Calculated properties

DFT-r2SCAN run on cubic Pb₃Sr (Pm3̄m) finished: mixing enthalpy (reference states: Sr and Pb, both in space group Fm3̄m) = -437.1 meV atom⁻¹